rev-vdW-DF2//r2SCAN+rVV10 predicts that the etch reaction NiCl2(s) + PEt3(g) → NiCl2(PEt3)(g) of bulk solid NiCl2 (space group R-3m) (remark: only r2SCAN+rVV10 has a lab check's verdict; a structure isn't fully relaxed; another spin state is close in energy) has an overall energy of reaction per atom etched of -0.02 eV.
HSE06-D3(BJ)//r2SCAN+rVV10 gives the reaction Hf* + 4 F* + 3 Hacac(g) → Hf vacancy + HfF(acac)3(g) + 3 HF(g) at a top Hf atom (originally bonded to already come out onto the surface, 6.3 Å from its site, and has 6 F) on fluorine-terminated m-HfO2(-111) with a F surface density of 18.3 nm⁻² (in a rebuilt form of the surface, 1.31 nm² cell) (remark: r2SCAN+rVV10 missed its lab check on which materials etch; the surface has many rebuilt forms, and lower ones may exist; the surface is metastable, as it has a lower form) an overall energy of reaction per atom etched of 2.40 eV.
rev-vdW-DF2//r2SCAN+rVV10 predicts that the reaction In* + 3 F* + 3 Si(CH3)3(OCH3)(g) → In vacancy + In(OCH3)3(g) + 3 SiF(CH3)3(g) at a top In atom (originally bonded to 6 F) on InF3 (01-12) surface (1.17 nm² cell) (remark: r2SCAN+rVV10 missed its lab check on which materials etch) has an overall energy of reaction per atom etched of 3.72 eV.
HSE06-D3(BJ)//r2SCAN+rVV10 predicts that the reaction Al* + 3 F* + 3 HI(g) → Al vacancy + AlI3(g) + 3 HF(g) at a top Al atom (originally bonded to 2 O and 2 F) on a-Al2O3 surface, F surface density 7.2 nm⁻² (1.11 nm² cell) (remark: r2SCAN+rVV10 missed its lab check on which materials etch; one patch of a glass that a learned potential made; the surface is metastable, as it has a lower form) has an overall energy of reaction per atom etched of 3.77 eV.
r2SCAN+rVV10 predicts that the etch reaction GaF3(s) + 2 HNMe2(g) → GaF(NMe2)2(g) + 2 HF(g) of bulk solid GaF3 (space group R-3c) has an overall energy of reaction per atom etched of 3.70 eV.
ωB97M-V//r2SCAN+rVV10 predicts that the reaction Sn* + 4 F* + Hacac(g) → Sn vacancy + SnF3(acac)(g) + HF(g) at a top Sn atom (originally bonded to 6 F) on SnF4(001) (1.65 nm² cell) (remark: r2SCAN+rVV10 missed its lab check on which materials etch) has an overall energy of reaction per atom etched of 3.78 eV.
HSE06-D3(BJ)//r2SCAN+rVV10 predicts that the reaction Hf* + 4 F* + 3 Sn(acac)2(g) → Hf vacancy + HfF(acac)3(g) + 3 SnF(acac)(g) at a top Hf atom (originally bonded to 6 F) on HfF4 (100) surface (1.52 nm² cell) (remark: r2SCAN+rVV10 missed its lab check on which materials etch) has an overall energy of reaction per atom etched of 2.30 eV.
rev-vdW-DF2//r2SCAN+rVV10 gives the reaction Hf* + 4 Hhfac(g) → Hf vacancy holding 4 H + Hf(hfac)4(g) at a top Hf atom (originally bonded to 5 O) on clean amorphous HfO2 surface (1.19 nm² cell) (remark: r2SCAN+rVV10 missed its lab check on which materials etch; one patch of a glass that a learned potential made) an overall energy of reaction per atom etched of -4.04 eV.
HSE06-D3(BJ)//r2SCAN+rVV10 predicts that the etch reaction AlF3(s) + H2(g) → AlHF2(g) + HF(g) of bulk solid AlF3 (space group R-3c) (remark: only r2SCAN+rVV10 has a lab check's verdict) has an overall energy of reaction per atom etched of 4.58 eV.
RPBE//r2SCAN+rVV10 predicts that the etch reaction ZnF2(s) + 2 Hhfac(g) → Zn(hfac)2(g) + 2 HF(g) of bulk solid ZnF2 (space group P42/mnm) (remark: only r2SCAN+rVV10 has a lab check's verdict; a structure isn't fully relaxed) has an overall energy of reaction per atom etched of 0.55 eV.
RPBE//r2SCAN+rVV10 predicts that the reaction Zr* + 4 F* + HI(g) → Zr vacancy + ZrF3I(g) + HF(g) at a top Zr atom (originally bonded to 6 F) on β-ZrF4 (-111) surface (1.80 nm² cell) (remark: r2SCAN+rVV10 missed its lab check on which materials etch) has an overall energy of reaction per atom etched of 0.88 eV.
r2SCAN+rVV10 predicts that the etch reaction 1/2 Ga2O3(s) + 3 HCl(g) + 2 PMe3(g) → GaCl3(PMe3)2(g) + 1.5 H2O(g) of bulk solid Ga2O3 (space group C2/m) has an overall energy of reaction per atom etched of -2.39 eV.